| Crystal | Space group | Case | Method | Remark | Result |
|---|---|---|---|---|---|
| ZnInAsSe (100) surface | P-4m2 | - | r2SCAN+rVV10 | may be polar | surface energy γ 0.70 J/m2 |
| SrH(OH) | P21/m | - | hybrid DFT (HSE06) | - | computed smallest direct band-gap energy E<sub>g</sub>,dir 4.56 eV |
| TiSn<sub>2</sub>O<sub>6</sub> | P4<sub>2</sub>/mnm | - | a learned potential, at 300 K with vibrations, on a structure that the potential relaxed and DFT didn't | - | MLIP atomic volume at 300 K with phonon contributions 11.41 Å3/atom |
| Au2MnAl | Fm-3m | - | DFT (r2SCAN) | - | cell volume per atom 16.1 Å3/atom |
| MoMnAs<sub>2</sub> | Pmn2<sub>1</sub> | - | DFT (r2SCAN) | - | magnetic moment 0.77 μ_B/atom |
| Ag<sub>2</sub>CdSiSe<sub>3</sub>S (010) surface | Cm | - | DFT (r2SCAN) | - | surface energy γ 0.41 J/m2 |
| NaV<sub>2</sub>O<sub>4</sub> | C2/c | - | r2SCAN+U | - | K<sub>0</sub> 83 GPa |
| Ag<sub>2</sub>SnSe<sub>2</sub>S | Cmc2<sub>1</sub> | - | DFT (r2SCAN) | - | elastic shear modulus 12 GPa; Young's modulus E 33.3 GPa |
| Fe<sub>3</sub>Ir<sub>5</sub> | Cmmm | - | r2SCAN+DMFT at 600 K with a fixed double counting, paramagnetic | - | DMFT spectral gap in the paramagnetic state 0.0 eV; largest instantaneous local magnetic moment along one axis from DMFT 2.32 Bohr magnetons; largest screened local moment along one axis from paramagnetic DMFT 1.66 Bohr magnetons |
| ordered Cd<sub>0.5</sub>Zn<sub>0.5</sub>Te<sub>0.25</sub>Se<sub>0.75</sub> | C2 | - | r2SCAN+rVV10 | - | cell volume per atom 26.6 Å3/atom |
| Zr<sub>4</sub>MoC<sub>5</sub> | R-3m | - | DFT (r2SCAN) | - | elastic shear modulus 178.9 GPa; Young's modulus E 434 GPa |
| Fe2VSi | Fm-3m | (110) surface | DFT (r2SCAN) | - | E<sub>vac</sub> − E<sub>F</sub> 4.63 eV |